Computed values

H2O2/Mo(110), clean surface, coverage 0.89 per nm², reacted: split into 2 × OH (on Mo), 1 O-O bond opened by r2SCAN+rVV10 => minimum O-Mo distance between adsorbate O and surface Mo 2.14 Å